First-principles data

r²SCAN run on CTi2Tl2 (P63/mmc, hexagonal) finished: magnetic moment = 0.00 μB/atom
r²SCAN run on Ag5In2O6 (P-31m) finished: magnetic moment = 0.00 μB/atom